Simulation summary

crystal; case; theory; remark; result
loss of one H atom from adsorbed CH₂CCH to the Ir(100) surface, leaving CHCCH* and H*; -; harmonic transition-state theory on r2SCAN+rVV10//rev-vdW-DF2; the same calculation in rev-vdW-DF2 missed its lab check on barriers; "log10(k_1/s⁻¹), forward step, T = 200 °C 2.0; log10(k_1/s⁻¹), forward step, T = 300 °C 4.0; log10(k_1/s⁻¹), forward step, T = 400 °C 5.4; log10 of the reverse rate constant in s⁻¹ at 300 °C, per site at unit coverages 4.4"
reaction MoCp(CO)2(NO)* → Mo(cyclo[CCHCHCHCH])(CO)2(NO)* + H* on Mo(110) precovered with 9.1 NH per nm²; lateral cell area: 1.75 nm²; harmonic transition-state theory on rev-vdW-DF2; "this method missed its lab check on clean surfaces' barriers; the layer has a lower arrangement that the search missed; the barrier may be too high, as the path starts above the reactants' lowest state; may be too fast, as any rise to the separated fragments isn't counted"; "log10(k_1/s⁻¹), forward step, T = 200 °C -7.7; log10(k_1/s⁻¹), forward step, T = 300 °C -4.0; log10(k_1/s⁻¹), forward step, T = 400 °C -1.4; log10(reaction probability per collision from the gas) at 300 °C, site blocking by the layer ignored 0.0"
the reaction OC(O)CHCO* → CHC(O)O* + CO* on Rh(100); -; harmonic transition-state theory on optB88-vdW//rev-vdW-DF2; the same calculation in rev-vdW-DF2 missed its lab check on barriers; "log10(k_1/s⁻¹), forward step, T = 200 °C 6.0; log10(k_1/s⁻¹), forward step, T = 300 °C 7.5; log10(k_1/s⁻¹), forward step, T = 400 °C 8.6; log10 of the reverse rate constant in s⁻¹ at 300 °C, per site at unit coverages 1.4"
reaction Ni(dmap)* → Ni(CH3N(CH3)CH2C(CH3)O)* + H* on Al-terminated Ni2Al3(10-11); dmap: 1-dimethylamino-2-propoxide; harmonic transition-state theory on rev-vdW-DF2; this method missed its lab check on barriers; "log10(k_1/s⁻¹), forward step, T = 200 °C -0.5; log10(k_1/s⁻¹), forward step, T = 300 °C 1.9; log10(k_1/s⁻¹), forward step, T = 400 °C 3.7; log10 of the reverse rate constant in s⁻¹ at 300 °C, per site at unit coverages 4.3"
elimination of one CH₃CH(CH₂)CH₃ ligand from surface-bound Al(CH₃CH(CH₂)CH₃)2(cyclopentadienyl), leaving Al(CH₃CH(CH₂)CH₃)(cyclopentadienyl)* and CH₃CH(CH₂)CH₃* on the Al-terminated (100) face of NiAl; -; harmonic transition-state theory on rev-vdW-DF2; "this method missed its lab check on barriers; a bond is so stretched that an adsorbate may be little more than its pieces; an adsorbate's ring lies on the surface, and has nearly left its metal"; "log10(k_1/s⁻¹), forward step, T = 200 °C 4.6; log10(k_1/s⁻¹), forward step, T = 300 °C 5.9; log10(k_1/s⁻¹), forward step, T = 400 °C 6.9"
reaction CH₃CH₂I* → CH₃CHI* + H* on Ru(0001) precovered with 2.9 TMM per nm²; 1.02 nm² cell, tmm: trimethylenemethane; harmonic transition-state theory on RPBE//rev-vdW-DF2; "further bonds break past the saddle; the reactant is unbound in this method, so this means little"; "log10(k_1/s⁻¹), forward step, T = 200 °C -18.8; log10(k_1/s⁻¹), forward step, T = 300 °C -13.6; log10(k_1/s⁻¹), forward step, T = 400 °C -9.8"
the reaction MoI4* + H* → MoI3* + HI* on Mo/Si-terminated tetragonal MoSi2(110); -; harmonic transition-state theory on RPBE//rev-vdW-DF2; no saddle, and the path may rise further; "log10 of the site-normalized forward rate constant in s⁻¹ at unit coverages, 200 °C -1.8; log10 of the site-normalized forward rate constant in s⁻¹ at unit coverages, 300 °C 0.8; log10 of the site-normalized forward rate constant in s⁻¹ at unit coverages, 400 °C 2.7; log10 of the reverse rate constant in s⁻¹ at 300 °C, per site at unit coverages 11.6"
reaction H2* → 2 H* on Al-terminated D023-ZrAl3(110); -; harmonic transition-state theory on RPBE//rev-vdW-DF2; DFT didn't follow the whole path; "log10(k_1/s⁻¹), forward step, T = 200 °C 3.7; log10(k_1/s⁻¹), forward step, T = 300 °C 4.7; log10(k_1/s⁻¹), forward step, T = 400 °C 5.4; log10 of the reverse rate constant in s⁻¹ at 300 °C, per site at unit coverages 4.5; log10 of the reaction probability per incident gas molecule at 300 °C -7.3"
dissociation of adsorbed SiHCl₃ into adsorbed SiCl₃ and H on the C-covered, Si-terminated Mo₃Si(110) surface (8.9 C nm⁻²); lateral cell area: 1.35 nm²; harmonic transition-state theory on optB88-vdW//rev-vdW-DF2; "the same calculation in rev-vdW-DF2 missed its lab check on clean surfaces' barriers; the surface itself rearranges; may include a further rebuilding of the surface"; "log10(k_1/s⁻¹), forward step, T = 200 °C 6.2; log10(k_1/s⁻¹), forward step, T = 300 °C 7.2; log10(k_1/s⁻¹), forward step, T = 400 °C 8.0"
the reaction Ti(N(CH3)2)2Cl2* → Ti(N(CH3)2)Cl2* + N(CH3)2* on Al-terminated Al3Ti(110) precovered with 2.9 N(CH3)2 per nm²; 1.4 nm² cell; harmonic transition-state theory on optB88-vdW//rev-vdW-DF2; "the same calculation in rev-vdW-DF2 missed its lab check on clean surfaces' barriers; the layer rearranges into a higher form than its reference, and a lower one may exist; may be too fast, as any rise to the separated fragments isn't counted"; "log10(k_1/s⁻¹), forward step, T = 200 °C 0.6; log10(k_1/s⁻¹), forward step, T = 300 °C 2.5; log10(k_1/s⁻¹), forward step, T = 400 °C 3.9; log10(reaction probability per collision from the gas) at 300 °C, site blocking by the layer ignored -12.3"
the reaction AlH3(N(CH3)3)* → AlH2(N(CH3)3)* + H* on Al/Ir-terminated IrAl(110) precovered with 15.6 Ir per nm²; 1.02 nm² cell; harmonic transition-state theory on r2SCAN+rVV10//rev-vdW-DF2; "the same calculation in rev-vdW-DF2 missed its lab check on clean surfaces' barriers; a bond is so stretched that an adsorbate may be little more than its pieces; an adsorbed state may be short-lived; it may split as it lands; may be too fast, as any rise to the separated fragments isn't counted"; "log10(k_1/s⁻¹), forward step, T = 200 °C 11.0; log10(k_1/s⁻¹), forward step, T = 300 °C 11.3; log10(k_1/s⁻¹), forward step, T = 400 °C 11.6"
Ni(CH₂CHCH₂)₂(ads) → Ni(CH₂CHCH₂)(ads) + CH₂CHCH₂(ads) on NiSi(010) (Ni–Si termination, axis order b < a < c); -; harmonic transition-state theory on r2SCAN+rVV10//rev-vdW-DF2; the same calculation in rev-vdW-DF2 missed its lab check on barriers; "log10(k_1/s⁻¹), forward step, T = 200 °C 8.0; log10(k_1/s⁻¹), forward step, T = 300 °C 9.1; log10(k_1/s⁻¹), forward step, T = 400 °C 9.9; log10 of the reverse rate constant in s⁻¹ at 300 °C, per site at unit coverages -1.8; log10 of the reaction probability per incident gas molecule at 300 °C 0.0"
the reaction Al(CH3)2Cl2* + RuCl3* → Ru(CH3)Cl3* + Al(CH3)Cl2* on Al/Ru-terminated RuAl(110); -; harmonic transition-state theory on rev-vdW-DF2; "this method missed its lab check on barriers; a bond is so stretched that an adsorbate may be little more than its pieces; close to its periodic image, so may depend on the cell's size; only an estimate, as no saddle converged"; "log10 of the site-normalized forward rate constant in s⁻¹ at unit coverages, 200 °C 10.8; log10 of the site-normalized forward rate constant in s⁻¹ at unit coverages, 300 °C 10.9; log10 of the site-normalized forward rate constant in s⁻¹ at unit coverages, 400 °C 11.0"
reaction Al(C2H5)2(acac)* → Al(C2H5)(acac)* + C2H5* on Al/Cu-terminated θ-CuAl2(101); acac: acetylacetonate; harmonic transition-state theory on r2SCAN+rVV10//rev-vdW-DF2; "the same calculation in rev-vdW-DF2 missed its lab check on barriers; the saddle has no imaginary mode on a rigid slab; the surface itself rearranges; the barrier may be too low, as DFT didn't follow the whole path; the barrier may be far too high, as the path may not begin at the reactant's lowest pose"; "log10(k_1/s⁻¹), forward step, T = 200 °C 1.2; log10(k_1/s⁻¹), forward step, T = 300 °C 3.1; log10(k_1/s⁻¹), forward step, T = 400 °C 4.5; log10 of the reverse rate constant in s⁻¹ at 300 °C, per site at unit coverages -3.4; log10 of the reaction probability per incident gas molecule at 300 °C -5.3"
elementary step CH₃CHCH* → CH₃CCH* + H* at the Si/Ti-terminated (0001) surface of Ti₅Si₃; -; harmonic transition-state theory on optB88-vdW//rev-vdW-DF2; "the same calculation in rev-vdW-DF2 missed its lab check on barriers; the program warned about an electronic state; no saddle, as the path falls straight to the products"; "log10(k_1/s⁻¹), forward step, T = 200 °C 12.3; log10(k_1/s⁻¹), forward step, T = 300 °C 12.3; log10(k_1/s⁻¹), forward step, T = 400 °C 12.3; log10 of the reverse rate constant in s⁻¹ at 300 °C, per site at unit coverages -4.7"
SiH₃Cl(ads) → SiH₂Cl(ads) + H(ads) on Si-terminated PtSi(011), axes b < a < c, at an Si precoverage of 15.8 nm⁻²; lateral cell area: 1.58 nm²; harmonic transition-state theory on optB88-vdW//rev-vdW-DF2; "the same calculation in rev-vdW-DF2 missed its lab check on clean surfaces' barriers; the search may have missed a lower arrangement of the layer"; "log10(k_1/s⁻¹), forward step, T = 200 °C 5.7; log10(k_1/s⁻¹), forward step, T = 300 °C 6.7; log10(k_1/s⁻¹), forward step, T = 400 °C 7.4; log10 of the reaction probability per incident gas molecule at 300 °C -4.6"
reaction Si2H6* → 2 SiH3* on Co/Si-terminated CoSi(100) precovered with 3.2 Me-amd per nm²; 1.56 nm² cell, Me-amd: N,N'-dimethylacetamidinate; harmonic transition-state theory on r2SCAN+rVV10//rev-vdW-DF2; "the same calculation in rev-vdW-DF2 missed its lab check on clean surfaces' barriers; it may split as it lands; the layer has a lower arrangement that the search missed; the saddle has no imaginary mode on a rigid slab; the slab's lower magnetic state isn't used"; "log10(k_1/s⁻¹), forward step, T = 200 °C 8.5; log10(k_1/s⁻¹), forward step, T = 300 °C 9.3; log10(k_1/s⁻¹), forward step, T = 400 °C 9.8"
the reaction Ti(N(CH3)2)3(Cp)* → Ti(N(CH3)2)3* + (Cp)* on Si-terminated C54-TiSi2(111) precovered with 17.6 Ti per nm²; 1.82 nm² cell; harmonic transition-state theory on r2SCAN+rVV10//rev-vdW-DF2; "the same calculation in rev-vdW-DF2 missed its lab check on clean surfaces' barriers; the program warned about an electronic state; an adsorbed state may be short-lived; may be too fast, as any rise to the separated fragments isn't counted"; "log10(k_1/s⁻¹), forward step, T = 200 °C 13.0; log10(k_1/s⁻¹), forward step, T = 300 °C 13.1; log10(k_1/s⁻¹), forward step, T = 400 °C 13.1"
loss of one H atom from adsorbed CCHCHCHO to the Pt(111) surface, leaving CCHCHCO* and H*; -; harmonic transition-state theory on RPBE//rev-vdW-DF2; -; "log10(k_1/s⁻¹), forward step, T = 200 °C 10.6; log10(k_1/s⁻¹), forward step, T = 300 °C 11.1; log10(k_1/s⁻¹), forward step, T = 400 °C 11.5; log10 of the reverse rate constant in s⁻¹ at 300 °C, per site at unit coverages 2.4"
decomposition of Al(CH₃)₃* to Al(CH₃)₂* + CH₃* on the (110) face of RhAl terminated by both aluminum and rhodium and carrying 15.8 Al adatoms per square nanometer; lateral cell area: 1.01 nm²; harmonic transition-state theory on optB88-vdW//rev-vdW-DF2; "the same calculation in rev-vdW-DF2 missed its lab check on clean surfaces' barriers; the surface itself rearranges"; "log10(k_1/s⁻¹), forward step, T = 200 °C 12.0; log10(k_1/s⁻¹), forward step, T = 300 °C 12.2; log10(k_1/s⁻¹), forward step, T = 400 °C 12.3; log10 of the reverse rate constant in s⁻¹ at 300 °C, per site at unit coverages 9.9; log10 of the reaction probability per incident gas molecule at 300 °C 0.0"
the reaction Si2H6* + Cl* → SiH3SiH2* + HCl* on Ni-terminated δ-Ni2Si(100) (axes b < a < c) precovered with 5.7 Cl per nm²; 1.05 nm² cell; harmonic transition-state theory on r2SCAN+rVV10//rev-vdW-DF2; "the same calculation in rev-vdW-DF2 missed its lab check on clean surfaces' barriers; the layer rearranges into a higher form than its reference, and a lower one may exist; it may split as it lands"; "log10 of the site-normalized forward rate constant in s⁻¹ at unit coverages, 200 °C -4.4; log10 of the site-normalized forward rate constant in s⁻¹ at unit coverages, 300 °C -1.3; log10 of the site-normalized forward rate constant in s⁻¹ at unit coverages, 400 °C 0.9"
elementary step SiHN(CH₃)₂* → SiN(CH₃)₂* + H* at the Co/Si-terminated (110) surface of CoSi₂; -; harmonic transition-state theory on rev-vdW-DF2; this method missed its lab check on barriers; "log10(k_1/s⁻¹), forward step, T = 200 °C 11.6; log10(k_1/s⁻¹), forward step, T = 300 °C 11.8; log10(k_1/s⁻¹), forward step, T = 400 °C 12.0; log10 of the reverse rate constant in s⁻¹ at 300 °C, per site at unit coverages 8.0"